First-principles data

rhombohedral Bi₂Sb₂Te₃Se₃ [R3m] by r²SCAN and r²SCAN+rVV10 => static dielectric constant ε_0 80.0
rhombohedral BaNi₂(AsO₄)₂ [R3̄] by r²SCAN+U and HSE06 => static dielectric constant ε_0 10.0
triclinic lutetium zirconium oxide (Lu₄Zr₃O₁₂) [P1] by r2SCAN meta-GGA => static dielectric constant ε_0 21.0
cubic gallium aluminum antimonide (Ga₇AlSb₈) [F4̄3m] by r²SCAN and r²SCAN+rVV10 => static dielectric constant ε_0 15.6
orthorhombic zinc gallium tantalum nitride (Zn₂GaTaN₄) [Pmn2₁] by r2SCAN meta-GGA => static dielectric constant ε_0 11.3
cubic Cd₄TeSe₃ [P4̄3m] by r²SCAN and r²SCAN+rVV10 => static dielectric constant ε_0 10.2
Ba3DyRu2O9 [P63/mmc] by r²SCAN and HSE06 => static dielectric constant ε_0 24.3
CdC2O4·3H2O [P-1] by r²SCAN and r²SCAN+rVV10 => static dielectric constant ε_0 4.9
FeW3(PO4)6 [P1] by r²SCAN+U and HSE06 => static dielectric constant ε_0 9.7
cubic lithium silver antimonide (Li₂AgSb) [F4̄3m] by r2SCAN meta-GGA => static dielectric constant ε_0 28.2
SrMoO4 [Cmcm] by r2SCAN meta-GGA => static dielectric constant ε_0 6.9; vs observed: SrMoO4 (I41/a): static permittivity 9.49 (ceramic, microwave frequency)
orthorhombic BaZn(CN₂)₂ [Pbca] by r2SCAN meta-GGA => static dielectric constant ε_0 8.2
triclinic C₁₂H₁₄N₄ [P1̄] by r²SCAN and r²SCAN+rVV10 => static dielectric constant ε_0 3.7
tetragonal Ca₂CuNSe [P4/mmm] by r2SCAN meta-GGA => static dielectric constant ε_0 18.3
orthorhombic barium cadmium selenide (Ba₂CdSe₃) [Pnma] by r²SCAN and r²SCAN+rVV10 => static dielectric constant ε_0 12.4
trigonal Mo₃Se₄S₂ [P3m1] by r²SCAN and r²SCAN+rVV10 => static dielectric constant ε_0 12.2